Computed values

1. BeGeN₂, (110) thin film, slab thickness of about 7 Å, indexed in the ordered cell, Be atoms nearest the surface replaced with Mg: PBEsol average distance from each atom to its closest neighbor 1.785 Å, vertical distance between the top and bottom atoms 6.427 Å, nearest-neighbour distance from a substitution site to the rest of the slab 1.978 Å
2. PtY₂Te, (112̄0) thin film, slab thickness of about 12 Å, indexed in the ordered cell, Pt atoms nearest the surface replaced with Ir: PBEsol (remark: doubtful: the average over energy may be far from the value at the Fermi level itself, and can even change the other way) DOS within ~0.2 eV of EF 0.436 states/eV per atom
3. V₂Ba₂O₇ (P1̄, no. 2), Mo replacing vanadium (Mo_V) (5-fold site), 1 of 8 replaced: TM total spin magnetic moment of the cell 1 μB, maximum atom-resolved spin moment 0.685 μB
4. Ga₃FeNb₂(101̄0) surface (P6₃/mmc, no. 194), d_slab = 4.4 Å: PET-OMat-S (machine-learned potential) surface energy γ 1.47 J m⁻²
5. HgSnS₂(010) surface (P1̄, no. 2), d_slab = 10.4 Å: HSE06 calculated band gap 0.00 eV
6. Pd₂Sc₂Ca(100) surface (P4/mbm, no. 127), d_slab = 3.9 Å: PBEsol E_vac − EF 3.41 eV
7. Hg₇Se₃Te₄ (Cm, no. 8), Li replacing Hg (LiHg) (site 6 of 7), 1 of 21 replaced: HSE06 ΔE_sub -0.83 eV
8. VS (Pnma), (010) surface, 4.7 Å film: PBEsol total magnetic moment per atom 0.18 Bohr magnetons per atom
9. ZnHg₃Se₂Te₂ (Pm, no. 6), I replacing Te (ITe) (next to 4 Hg), 1 of 8 replaced: HSE06 (remark: doubtful: it includes the strain energy of another functional's geometry) ΔE_sub -0.10 eV
10. rutile-type IrO₂, Ru replacing Ir (RuIr), 1 of 8 replaced: r2SCAN cell parameter a 4.486 Å, c-axis length 3.155 Å, mean dopant–neighbour distance over the 6 closest atoms 1.974 Å, relative change in volume per atom -0.270 %
11. TaTi₂(101̄1) surface (P6/mmm, no. 191), d_slab = 11.3 Å: r2SCAN+SOC (remark: doubtful: the cells may differ in a second way, such as a distortion that only some of them made, so their differences needn't come from the stated change) DOS within ~0.2 eV of EF 1.774 states/eV per atom
12. Ga2S2Se (I41md): HISS calculated largest eigenvalue gap in the neighborhood of the Fermi level 3.972 eV, calculated occupied-unoccupied gap 3.972 eV
13. RuCrP2 (Pmc21), (110) surface, 8.1 Å film: PBEsol+DMFT maximum dynamically screened moment of a d shell in the paramagnetic state 2.746 μB, largest unscreened (instantaneous) d-shell local moment 3.171 μB
14. Ga₂TaSr₃O₉ (P3̄m1, no. 164), Si replacing Ga (SiGa), 1 of 4 replaced: SCAN+rVV10 DOS within ~0.4 eV of EF 0.315 states/eV per atom
15. Ni₂Pt₄Fe₃(001) surface (C2/m, no. 12), d_slab = 7.6 Å: HSE12s (remark: doubtful: it includes the strain energy of another functional's geometry) surface energy γ 1.70 J m⁻²
16. VAlO₄(001) surface (C2/m, no. 12), d_slab = 12.1 Å: HSE06 calculated smallest valence-to-conduction band gap at the same k-point 3.592 eV
17. Pt₂Mo₅Ti (P4̄m2, no. 115), neutral missing Ti atom (VTi), calculated in a cell of 32 atoms: r2SCAN average displacement of first-nearest-neighbor atoms away from the defect site -0.045 Å, max. displacement of host atoms 0.111 Å
18. Al₈Mo₃ (C2/m, no. 12), Li replacing Al (LiAl) (site 4 of 4), 1 of 24 replaced: TM (remark: doubtful: it includes the strain energy of another functional's geometry) ΔE_sub 1.14 eV
19. TiTaAl2C4 (C2/m), (010) surface, 4.6 Å film: r2SCAN DOS within ~0.2 eV of EF 0.474 states/eV per atom
20. KYRuH6 (F-43m): LDA calculated largest eigenvalue gap in the neighborhood of the Fermi level 2.146 eV, calculated occupied-unoccupied gap 2.146 eV
21. Ir₂BaO₆ (P3̄1m, no. 162), neutral native O interstitial (Oᵢ), calculated in a cell of 27 atoms: r2SCAN DOS within ~0.4 eV of EF 0.550 states/eV per atom
22. AlCl3 (R-3), sheet, 4 layers: r2SCAN+rVV10 electron affinity χ 2.17 eV
23. Sc₂SbS (R3̄m, no. 166), Te replacing S (TeS), 1 of 7 replaced: HSE06 DOS within ~0.4 eV of EF 0.351 states/eV per atom
24. FeAs₄(001) surface (C2/m, no. 12), d_slab = 9.3 Å: HSE12s DOS within ~0.2 eV of EF 0.350 states/eV per atom
25. Y₄SiAsS₂ (P2/m, no. 10), Sn replacing Si (SnSi), 1 of 4 replaced: r2SCAN cell parameter a 6.998 Å, b lattice parameter 4.058 Å, c-axis length 7.037 Å, mean dopant–neighbour distance over the 6 closest atoms 2.938 Å, relative change in volume per atom 1.272 %
26. YWN3 (R3c), P substituting for N, 1 in 24: r2SCAN+D3(BJ) calculated largest eigenvalue gap in the neighborhood of the Fermi level 1.449 eV, calculated occupied-unoccupied gap 1.449 eV
27. CrIr (P-6m2), (11-20) surface, 4.0 Å film: LDA (remark: doubtful: it includes the strain energy of another functional's geometry) surface energy γ 4.24 J m⁻²
28. Al₅Cu(101) surface (P4/mmm, no. 123), d_slab = 8.2 Å: PBEsol E_vac − EF 3.91 eV
29. Co₁₂NbTaTi₂ (P4/mmm, no. 123), neutral Nb-on-Ti antisite defect (NbTi), 32-atom supercell, elemental reference states: PET-OMat-S (machine-learned potential) ΔEf 0.50 eV
30. RuSeTe(010) surface (P2₁/c, no. 14), d_slab = 12.3 Å: PBEsol (remark: doubtful: the gap is so narrow that the bands may be crossed or inverted) calculated band gap 0.13 eV
31. InPdCa₂ (P4/mmm, no. 123): r2SCAN+SOC calculated band gap 0.00 eV
32. Sc2PtSn (P21/m), (010) surface, 8.8 Å film: PBEsol E_vac − EF 3.88 eV